Calculated properties

Formula & Space group & Theory & Result \\
\hline
LiBaMnO3 & Cmcm & r2SCAN+U & atomic volume 12.8 A^3/atom \\
Y3TaN4 & Cmmm & r2SCAN meta-GGA & density of states at the Fermi energy including spin-orbit interaction 0.21 per eV per atom; cohesive energy Ec including the spin-orbit interaction 6.60 eV/atom \\
IrPd3B2 & Pm & r2SCAN meta-GGA & first-neighbor distance r(Ir–B) 2.03 Å; first-neighbor distance r(Pd–B) 2.12 Å \\
Y2RuPd & P4/mmm & r2SCAN meta-GGA & average Bader volume of Y 14.8 Å³; average Bader volume of Ru 26.6 Å³; average Bader volume of Pd 25.2 Å³ \\